Computed values

We ran r²SCAN on BeNiCeP$_2$ in I$\bar{4}$m2, no. 119 and found that its on-site magnetic moment m_Ce is 0.85 Bohr magnetons.